reaction IrF6* + Zn* → IrF5* + ZnF* on the Ir(111) surface | rev-vdW-DF2 (remark: this method missed its lab check; the top lies below the separated reactants or products) | activation barrier from the separately adsorbed reactants -0.01 eV
H2* + O* → OH* + H* on Ru(0001) predosed to 11.8 O per nm², periodic surface cell of 1.02 square nanometres | RPBE//rev-vdW-DF2 (remark: a stray imaginary mode, so a lower structure may lie near) | activation barrier from the separately adsorbed reactants 1.15 eV
the reaction Mo(acac)* + H* → Mo* + Hacac* on Mo(321), Hacac: acetylacetone (enol), acac: acetylacetonate | RPBE//rev-vdW-DF2 (remark: a much lower path may exist; only an estimate, as no saddle converged) | activation barrier from the separately adsorbed reactants 1.82 eV
HF(a) + O(a) → OH(a) + F(a) on Rh(211) | RPBE//rev-vdW-DF2 (remark: a lower minimum lies just before the saddle) | activation barrier from the separately adsorbed reactants 0.03 eV